the gas-phase ligand exchange MoCl5 + Si2H6 → MoHCl4 + SiH3SiH2Cl by PW6B95-D3(BJ)//ωB97X-D3(BJ) (remark: not checked against measurements) -> activation enthalpy ΔH‡ at 298 K for the doublet pathway from isolated reactants 38.9 kJ/mol
gas-phase reaction Hf(CH3O)3Cp + Si(OH)(CH3)(OSiH3)2 → Hf(OSi(CH3)(OSiH3)2)(CH3O)2Cp + CH3OH, second reactant: a molecular model of a silanol beside a methyl; surface modeled: a low-k organosilicate by ωB97M-V//ωB97X-D3(BJ) (remark: not checked against measurements; the saddle lies below the separated products) -> activation enthalpy at 298 K relative to the separated reactants on the singlet surface -55.9 kJ/mol